1. bcc W(110) / D513 Ni2Al3(11-20) junction, layers listed bottom to top, 9:2 commensurate supercell, up to 1.6% strain, close-packed directions misaligned by 12° between successive crystals: DFT (PBEsol) (remark: the same calculation in r2SCAN missed its lab check; an idealized interface) W/Ni2Al3 work of adhesion, W lower and Ni2Al3 upper 4.09 J/m2
2. B20 CoSi(001) / 7 atomic planes of Ta-terminated rock-salt TaN(111) / B20 CoSi(001) junction, bottom-up layer order, 5:12:5 surface meshes in the common cell, largest strain 2.7%, in-plane misorientation of close-packed rows 7° between layers 1 and 2 and 7° between layers 2 and 3: DFT (r2SCAN) (remark: this method missed its lab check; an idealized interface) work of adhesion between TaN and upper CoSi 4.28 J/m2
3. bcc Mo(110) / P63/mmc Al3Ir(11-20) junction, layers bottom-up, 9:1 surface cells, max. strain 2.8%, close-packed directions parallel: DFT (r2SCAN) (remark: this method missed its lab check; an idealized interface) Mo/Al3Ir work of adhesion, Mo lower and Al3Ir upper 4.13 J/m2
4. fcc Cu(111) / 3 atomic planes of Ta-terminated WC-type TaN(0001) / fcc Cu(111) junction, films in order from the bottom, supercell of 4/3/4 surface cells, strained ≤ 0.4% to match, close-packed rows of each film at 30° then 30° to those of the film below, lower and upper leads as twin variants: DFT (PBEsol) (remark: the same calculation in r2SCAN missed its lab check; an idealized interface) work of adhesion per unit area of the upper Cu to the TaN 4.09 J/m2